Calculated properties

Q: What does PBE0-D3(BJ)//ωB97X-D3(BJ) give for O⁺ fragment ion production via e⁻ + MoOF → MoF + O⁺ + 2e⁻ in the gas phase (remark: not checked against measurements)?
A: The thermochemical threshold energy at 0 K is 20.06 eV.

Task: estimate the CCSD(T)//ωB97X-D3(BJ) result for the gas-phase dissociative electron attachment e⁻ + AlMe2Cl → AlMe2⁻ + Cl (remark: not checked against measurements).
Answer: thermochemical threshold energy at 0 K 4.29 eV

Q: What does B2GP-PLYP-D3(BJ)//ωB97X-D3(BJ) give for the gas-phase dissociative ionization e⁻ + HfCpMe → HfMe⁺ + Cp + 2 e⁻ (remark: not checked against measurements)?
A: The thermochemical threshold energy at 0 K is 10.84 eV.

Q: What does CCSD(T)//ωB97X-D3(BJ) give for dissociative ionization of gaseous AlH(PH₃) by electron impact to give AlH + PH₃⁺ + 2 e⁻ (remark: not checked against measurements)?
A: The thermochemical threshold energy at 0 K is 10.03 eV.

Q: What does ωB97M-V//ωB97X-D3(BJ) give for the gas-phase dissociative electron attachment e⁻ + SiCl2(OtBu) → SiCl2 + OtBu⁻ (remark: not checked against measurements)?
A: The thermochemical threshold energy at 0 K is 1.18 eV.

Task: estimate the r²SCAN-D4//ωB97X-D3(BJ) result for the gas-phase dissociative ionization e⁻ + Ru(dmbd)(CO) → Ru(dmbd)⁺ + CO + 2 e⁻ (dmbd: 2,3-dimethylbutadiene) (remark: not checked against measurements).
Answer: thermochemical threshold energy at 0 K 8.63 eV

Task: estimate the CCSD(T)//ωB97X-D3(BJ) result for the gas-phase ion-pair formation e⁻ + EtPO3H2 → CH2P(O)(OH)2⁻ + CH3⁺ + e⁻ (parent molecule: ethylphosphonic acid) (remark: not checked against measurements).
Answer: thermochemical threshold energy at 0 K 11.77 eV

Task: estimate the PBE0-D3(BJ)//ωB97X-D3(BJ) result for dissociative electron ionisation of an isolated PtCl(CO) molecule into Pt(CO)⁺, atomic chlorine and 2 outgoing electrons (remark: not checked against measurements).
Answer: thermochemical threshold energy at 0 K 12.38 eV

Task: estimate the ωB97M-V//ωB97X-D3(BJ) result for the gas-phase dissociative ionization e⁻ + IrCp(CO)(PMe3) → IrCp(CO) + PMe3⁺ + 2 e⁻ (remark: not checked against measurements; a ground state's spin is unsure).
Answer: thermochemical threshold energy at 0 K 10.88 eV

Q: What does B2GP-PLYP-D3(BJ)//ωB97X-D3(BJ) give for the gas-phase dissociative ionization e⁻ + HMe-amd → CH3NC(CH3)NH⁺ (rearranged) + CH3 + 2 e⁻ (parent molecule: N,N'-dimethylacetamidine) (remark: this method's mean absolute error is over its lab check's limit)?
A: The thermochemical threshold energy at 0 K is 9.50 eV.

Task: estimate the PBE0-D3(BJ)//ωB97X-D3(BJ) result for gas-phase dissociative attachment (e + Ru(CO)₃(OH₂) → H₂O + Ru(CO)₃⁻) (remark: not checked against measurements).
Answer: thermochemical threshold energy at 0 K -0.88 eV

Task: estimate the CCSD(T)//ωB97X-D3(BJ) result for the gas-phase dissociative ionization e⁻ + GaMe(AsH3) → GaMe⁺ + AsH3 + 2 e⁻ (remark: not checked against measurements).
Answer: thermochemical threshold energy at 0 K 7.95 eV

Q: What does ωB97M-V//ωB97X-D3(BJ) give for the gas-phase dissociative ionization e⁻ + SnMe(NH2)3 → SnMe(NH2)2 + NH2⁺ + 2 e⁻ (remark: not checked against measurements)?
A: The thermochemical threshold energy at 0 K is 14.29 eV.

Task: estimate the B2GP-PLYP-D3(BJ)//ωB97X-D3(BJ) result for the dissociative ionization channel e⁻ + Li(O₂CH) → O₂CH⁺ + Li + 2e⁻ (gas phase, rearranged cation) (remark: not checked against measurements).
Answer: thermochemical threshold energy at 0 K 12.78 eV

Task: estimate the r²SCAN-D4//ωB97X-D3(BJ) result for the gas-phase dissociative ionization e⁻ + SnF2(NH2) → SnF2 + NH2⁺ + 2 e⁻ (remark: not checked against measurements).
Answer: thermochemical threshold energy at 0 K 12.21 eV

Task: estimate the ωB97M-V//ωB97X-D3(BJ) result for the gas-phase dissociative ionization e⁻ + Ru(EtCp)(CO)2 → Ru(CO)2⁺ + EtCp + 2 e⁻ (remark: not checked against measurements).
Answer: thermochemical threshold energy at 0 K 11.38 eV

Q: What does r²SCAN-D4//ωB97X-D3(BJ) give for dissociative electron ionisation of an isolated InF₂I molecule into InFI⁺, atomic fluorine and 2 outgoing electrons (remark: not checked against measurements)?
A: The thermochemical threshold energy at 0 K is 12.49 eV.

Q: What does r²SCAN-D4//ωB97X-D3(BJ) give for the gas-phase dissociative ionization e⁻ + Pt(PMe3) → Pt + PMe3⁺ + 2 e⁻ (remark: not checked against measurements; includes a large, rough spin-orbit shift; a ground state's spin is unsure)?
A: The thermochemical threshold energy at 0 K is 11.02 eV.

Task: estimate the ωB97M-V//ωB97X-D3(BJ) result for the gas-phase dissociative ionization e⁻ + IrF → Ir + F⁺ + 2 e⁻ (remark: not checked against measurements; includes a large, rough spin-orbit shift).
Answer: thermochemical threshold energy at 0 K 21.60 eV

Q: What does r²SCAN-D4//ωB97X-D3(BJ) give for the gas-phase DEA reaction (CF₃)₂C=CH₂ + e⁻ → CF₃C(CF₂)CH₂ + F⁻ (parent molecule: hexafluoroisobutene) (remark: not checked against measurements)?
A: The thermochemical threshold energy at 0 K is 1.32 eV.

Q: What does CCSD(T)//ωB97X-D3(BJ) give for dissociative electron ionisation of an isolated MgCl molecule into Mg⁺, neutral Cl and 2 outgoing electrons (remark: not checked against measurements)?
A: The thermochemical threshold energy at 0 K is 10.82 eV.

Task: estimate the PBE0-D3(BJ)//ωB97X-D3(BJ) result for the gas-phase ion-pair formation e⁻ + InCl(NEtMe) → In(NEtMe)⁺ + Cl⁻ + e⁻ (remark: not checked against measurements).
Answer: thermochemical threshold energy at 0 K 5.70 eV

Task: estimate the B2GP-PLYP-D3(BJ)//ωB97X-D3(BJ) result for the gas-phase dissociative ionization e⁻ + GaHF → GaH⁺ + F + 2 e⁻ (remark: not checked against measurements).
Answer: thermochemical threshold energy at 0 K 12.41 eV

Task: estimate the r²SCAN-D4//ωB97X-D3(BJ) result for Br⁺ fragment ion production via e⁻ + GaBr₃(CO) → GaBr₂(CO) + Br⁺ + 2e⁻ in the gas phase (remark: not checked against measurements).
Answer: thermochemical threshold energy at 0 K 15.43 eV

Task: estimate the ωB97M-V//ωB97X-D3(BJ) result for the gas-phase dissociative electron attachment e⁻ + BH2(PH3) → BH(PH3) + H⁻ (remark: not checked against measurements).
Answer: thermochemical threshold energy at 0 K 3.46 eV

Task: estimate the B2GP-PLYP-D3(BJ)//ωB97X-D3(BJ) result for the gas-phase ion-pair formation e⁻ + Ti(MeCp)Br3 → Ti(MeCp)Br2⁺ + Br⁻ + e⁻ (remark: not checked against measurements).
Answer: thermochemical threshold energy at 0 K 7.31 eV

Q: What does r²SCAN-D4//ωB97X-D3(BJ) give for the gas-phase dissociative ionization e⁻ + InMeF(dmp) → InMeF + dmp⁺ (rearranged) + 2 e⁻ (dmp: 3-dimethylaminopropyl) (remark: not checked against measurements)?
A: The thermochemical threshold energy at 0 K is 8.16 eV.

Task: estimate the CCSD(T)//ωB97X-D3(BJ) result for the gas-phase ion-pair formation e⁻ + TiCl(OMe) → Ti(OMe)⁺ + Cl⁻ + e⁻ (remark: not checked against measurements).
Answer: thermochemical threshold energy at 0 K 7.92 eV

Task: estimate the CCSD(T)//ωB97X-D3(BJ) result for the gas-phase DEA channel GeH(CH=CH2) + e⁻ → GeH⁻ + C₂H₃ (remark: not checked against measurements).
Answer: thermochemical threshold energy at 0 K 2.00 eV

Task: estimate the CCSD(T)//ωB97X-D3(BJ) result for the gas-phase dissociative ionization e⁻ + GaMe(NH3) → GaMe⁺ + NH3 + 2 e⁻ (remark: not checked against measurements).
Answer: thermochemical threshold energy at 0 K 8.17 eV

Task: estimate the ωB97M-V//ωB97X-D3(BJ) result for ion-pair production in the gas phase (e + SbHBr₂ → SbHBr⁺ + Br⁻ + e) (remark: not checked against measurements).
Answer: thermochemical threshold energy at 0 K 7.74 eV

Task: estimate the PBE0-D3(BJ)//ωB97X-D3(BJ) result for the gas-phase dissociative electron attachment e⁻ + NbO(NH2)2 → NbO(NH2) + NH2⁻ (remark: not checked against measurements).
Answer: thermochemical threshold energy at 0 K 3.88 eV